DFT results

At the PBE+D3 level, the (11-20) surface of GaAl2N3 in P3m1 (9.4 Å film) (remark: doubtful: it includes the strain energy of another functional's geometry) shows a surface formation energy of 2.41 J m-2.
According to EAM (force field), a (100) slab of monoclinic WMo in C2/m (4.4 Å thick) has a surface formation energy of 2.36 J m-2.
According to DFT-PBEsol, a (11-20) slab of rhombohedral HfZrSe4 in R-3m (9.9 Å thick) has a surface formation energy of 0.01 J m-2.
At the WC level, a (11-20) slab of rhombohedral MgCdZn3S5 in R3m (7.7 Å thick) (remark: doubtful: it includes the strain energy of another functional's geometry) shows a surface formation energy of 0.52 J m-2.
According to DFT-PBEsol, a (100) slab of monoclinic LiAgSe in P21 (4.1 Å thick) has a surface formation energy of 0.40 J m-2.
According to DFT-PBEsol, a (100) slab of tetragonal LaNi2P2 in I4/mmm (7.9 Å thick) has a surface formation energy of 1.46 J m-2.
According to DFT-r2SCAN, the (001) surface of ZrTi4N5 in Immm (7.6 Å film) (remark: doubtful: it includes the strain energy of another functional's geometry) has a surface formation energy of 2.90 J m-2.
According to revPBE, the (010) surface of CoAgCu3 in Imm2 (3.6 Å film) (remark: doubtful: it includes the strain energy of another functional's geometry) has a surface formation energy of 1.43 J m-2.
According to DFT-PBEsol, a (100) slab of tetragonal Tl2ZnGeSe4 in I-42m (7.9 Å thick) has a surface formation energy of 0.19 J m-2.
At the SevenNet-0 (machine-learned potential) level, the (11-20) surface of Co3ZnSi5 in P3m1 (5.7 Å film) shows a surface formation energy of 1.10 J m-2.
At the PW91 level, the (110) surface of Al2PAs in Pmn21 (3.4 Å film) (remark: doubtful: it includes the strain energy of another functional's geometry) shows a surface formation energy of 0.57 J m-2.
According to DFT-PBE, the (010) surface of Ga2Al2P3As in Cm (7.8 Å film) has a surface formation energy of 0.66 J m-2.
According to WC, a (100) slab of orthorhombic GeSiO4 in Cmmm (6.1 Å thick) (remark: doubtful: it includes the strain energy of another functional's geometry) has a surface formation energy of 1.16 J m-2.
According to PET-OMAD-S (machine-learned potential), a (10-10) slab of trigonal ZrTa2C3 in P-3m1 (11.0 Å thick) has a surface formation energy of 4.02 J m-2.
At the DFT-r2SCAN level, a (11-20) slab of thallium indium disulfide-II in R-3m (7.7 Å thick) (remark: doubtful: it includes the strain energy of another functional's geometry) shows a surface formation energy of 0.28 J m-2.
According to vdW-DF-cx, a (11-20) slab of rhombohedral In2GaAl2As5 in R3m (4.1 Å thick) (remark: doubtful: it includes the strain energy of another functional's geometry) has a surface formation energy of 0.64 J m-2.